At the DFT (r2SCAN) level, Rh14CuZn (P4/mmm) shows a nearest neighbours (Rh–Rh) of 2.67 Å, a nearest neighbours (Rh–Cu) of 2.68 Å and a nearest neighbours (Rh–Zn) of 2.68 Å.